HSE06 gives N on O's site next to a vacancy of O in hexagonal La2O3 (space group P-3m1) (charge 0, spin 1/2, on the O site with 6 La at a mean 2.73 Å and the O site with 4 La at a mean 2.39 Å, about Cs symmetry, nucleus: La with 6 O at 2.36 to 2.85 Å and 1 N at 2.41 Å, 5.49 Å from the atom with the most spin) (remark: the isotropic part lacks core polarization) a smallest-magnitude principal value of the HFC tensor A(¹³⁹La) of 13.1 MHz, a middle eigenvalue of the ¹³⁹La hyperfine interaction tensor (ordered by absolute value) of 13.3 MHz and a largest-magnitude principal value of the ¹³⁹La hyperfine tensor of 13.7 MHz.